First-principles data

bixbyite In2O3, oxygen–tungsten complex (O(i)–W(In)), q = +1, point group C1 by PBEsol at r²SCAN's lattice -> bond length O-W (at the defect) 1.838 Å